Compound & Symmetry & Functional & κ$_{L}$ (Slack, 300 K) [W/m·K] & expt. \\
\hline
rutile MgF$_{2}$ & - & Slack's formula on r2SCAN's elastic constants & 12.6 & thermal conductivity 14.7 W/(m K) (ceramic, 300 K, hot pressed) \\
MgSb2Se4 & C2/m & Slack's formula on r2SCAN+rVV10's elastic constants & 0.5 & - \\
skutterudite CoSb$_{3}$ & - & Slack's formula on r2SCAN+rVV10's elastic constants & 11.33 & thermal conductivity 5 W/(m K) (skutterudite, 300 K) \\
trigonal Mg$_{4}$Sb$_{2}$O$_{9}$ & No. 165 & Slack's formula on r2SCAN's elastic constants & 8.9 & - \\